Calculated properties

Mo3NbS8 [Pmm2], vanadium-on-Mo substitution (site 1 of 3), sublattice concentration 1/6 by revTPSS (remark: doubtful) -> DOS near EF (about ±0.4 eV) 0.352 states/eV per atom